Computed values

CaPbCr2O8 [P-3m1] by r²SCAN shifted to the HSE06 gap -> photon energy at which the direct absorption coefficient reaches 1 μm⁻¹ 3.86 eV, calculated optical absorption onset relative to E$_{g}$ 0.29 eV, photon energy at which the direct absorption coefficient reaches 10 μm⁻¹ 4.02 eV, linear absorption coefficient (direct transitions, 589 nm) 0.00 per μm, theoretical maximum power conversion efficiency of a 0.5 μm thick solar cell from direct absorption 0.1 %
triclinic ZnRb$_{2}$P$_{2}$Se$_{6}$ [No. 2] by r²SCAN+rVV10 shifted to the HSE06 gap -> photon energy at which the direct absorption coefficient reaches 1 μm⁻¹ 2.97 eV, calculated optical absorption onset relative to E$_{g}$ 0.14 eV, photon energy at which the direct absorption coefficient reaches 10 μm⁻¹ 3.47 eV, linear absorption coefficient (direct transitions, 589 nm) 0.00 per μm, theoretical maximum power conversion efficiency of a 0.5 μm thick solar cell from direct absorption 5.0 %